First-principles data

DFT (PBE) run on ordered In0.25Ga0.25Al0.5N (Pm), carbon dopant on a nitrogen site (C_N) (next to 3 Al and 1 Ga), 25% C-doped finished: a-axis length = 5.440 angstrom, b-axis lattice constant = 3.182 angstrom, lattice parameter c = 5.818 angstrom, mean dopant–neighbour distance over the 4 closest atoms = 2.058 angstrom, atomic volume change ΔΩ/Ω0 = 3.662 %
DFT (PBE) run on HfZrSi2O8 (I-4m2), Al substituting for Si (site 2 of 2), 1 in 6 (remark: doubtful: the moment doesn't fit the electron count, so bands are partly filled on this k-mesh) finished: M_tot per cell = 0.517 μB, highest spin magnetic moment among all atomic sites = 0.056 μB
r2SCAN meta-GGA run on PtSeTe (P3m1), (11-20) surface, 5.9 Å film finished: E_vac − EF = 5.15 eV
DFT (PBE) run on thortveitite-type cadmium diarsenate, chlorine dopant on an oxygen site (Cl_O) (site 2 of 3), site fraction 1/21 finished: a-axis length = 7.267 angstrom, b-axis lattice constant = 8.996 angstrom, lattice parameter c = 5.141 angstrom, mean dopant–neighbour distance over the 2 closest atoms = 2.862 angstrom, atomic volume change ΔΩ/Ω0 = 3.529 %
PW91 run on lithium metaborate (LiBO2) (I-42d), (110) facet, 7.4 Å slab finished: E_vac − E_VBM = 6.53 eV
DFT (PBE) run on NbTi5 (Cm), (010) facet, 7.1 Å slab finished: E_vac − EF = 3.31 eV
MS2 run on Au4CoCuSn2 (I4mm) (remark: doubtful: the cell and its end members may not have kept one structure) finished: mixing energy relative to Au2CuSn and Au2CoSn in the P4mm structure = 37.95 meV atom⁻¹
DFT (PBE) run on BiSbSeTe2, neutral Te vacancy (next to 1 Bi and 2 Sb) in a sheet, 20-atom cell (remark: doubtful) finished: E_vac − E_VBM = 4.77 eV
DFT (PBEsol) run on ordered PbS0.5Se0.5 (R-3m), (11-20) facet, 8.6 Å slab (remark: doubtful: it includes the strain energy of another functional's geometry) finished: γ_surf = 0.45 J/m²
DFT-LDA run on B20 manganese silicide finished: D(E) averaged from about 0.2 eV below to about 0.2 eV above EF = 0.946 states/eV per atom, spin polarization ratio near the Fermi energy = -7.58 %, highest spin magnetic moment among all atomic sites = 0.610 μB [lab value: ordered moment = 0.4 μB (B20, for Mn, approximate, helical ordered state)]
DFT (PBE) run on rock-salt nickel monohydride, (001) facet, 7.4 Å slab finished: E_vac − EF = 4.84 eV
DFT (PBE) run on MoTaSe2Te2 (P3m1), bismuth dopant on a tellurium site (Bi_Te) (next to 3 Mo), 25% Bi-doped, under +1.2% (0001) epitaxial strain (remark: doubtful) finished: D(E) averaged from about 0.4 eV below to about 0.4 eV above EF = 0.594 states/eV per atom
HSE06@PBE run on ordered Mg0.5Cd0.5Se (R3m), (11-20) facet, 6.5 Å slab finished: theoretical E_gap = 2.84 eV
DFT (PBE) run on Cu2HgAgLa4Sb8 (I-42m) finished: mass density = 7.728 g/cm3, mean distance to the closest neighbouring atom = 3.026 angstrom, a-axis length = 6.293 angstrom, lattice parameter c = 21.32 angstrom, average distance between Ag and its 12 nearest neighbours = 3.178 angstrom, average distance between Hg and its 12 nearest neighbours = 3.188 angstrom
DFT (PBEsol) run on vanadium(IV) selenide (VSe2), antimony dopant on a vanadium site (Sb_V) in a sheet, biaxially strained in plane by +1.6%, doped at 1 in 12 (remark: not the ground state) finished: D(E) averaged from about 0.4 eV below to about 0.4 eV above EF = 0.610 states/eV per atom, spin polarization ratio near the Fermi energy = -3.02 %, M_tot per cell = 5.779 μB, highest spin magnetic moment among all atomic sites = 0.520 μB
r2SCAN meta-GGA run on Mg3SSeTe (Imm2), (100) surface, 4.3 Å film (remark: doubtful: the cells may differ in a second way, such as a distortion that only some of them made, so their differences needn't come from the stated change) finished: E_vac − E_VBM = 5.71 eV
DFT (PBE) run on SnPbSSe (R3m), neutral selenium self-interstitial (Se_i), supercell size: 28 atoms, reference: pure elements (remark: doubtful) finished: E_f = 1.63 eV
r2SCAN meta-GGA run on ordered Rb0.5K0.5Ba0.5Sr2.5 (Amm2) finished: formation energy = 0.12 eV atom⁻¹
r2SCAN meta-GGA run on ordered Zn3Mo0.5W0.5N4 (Pm) finished: mass density = 6.674 g/cm3, mean distance to the closest neighbouring atom = 1.928 angstrom, a-axis length = 5.311 angstrom, b-axis lattice constant = 6.515 angstrom, lattice parameter c = 5.639 angstrom, angle between the a and c axes of the conventional cell = 90.03 °
MACE-MPA-0+D3(BJ) (machine-learned potential) run on ordered Sn0.5Si0.5O2 (C222_1) finished: formation energy = -2.24 eV atom⁻¹
HSE06@PBE run on ordered Ge0.25Si0.75 (C2/m) finished: theoretical E_gap = 1.10 eV
r2SCAN meta-GGA run on SiC (C2/m), neutral Si vacancy (4-fold site), 48-atom cell finished: largest displacement of a host atom = 0.457 angstrom
r2SCAN meta-GGA run on L12 Ga3Lu, neutral gallium self-interstitial (Ga_i), 32 atoms/cell finished: largest displacement of a host atom = 0.505 angstrom
DFT (PBEsol) run on CdZnS2 (P3m1), neutral Zn interstitial, 36-atom cell, from the pure elements (remark: doubtful) finished: E_f = 2.24 eV